DFT results

We ran DFT (LDA) on GaAl2N3 (space group P-3m1) (at 6 GPa) and found that its volume is 8.3 Å³ per atom.

When YRhPtZn (space group F-43m) is calculated with DFT-r2SCAN, the density is 11.03 g/cm³, the mean distance to the nearest neighbour is 2.807 Å, the lattice constant a is 6.482 Å and the mean distance from the Pt site to its 8 nearest neighbours is 2.807 Å.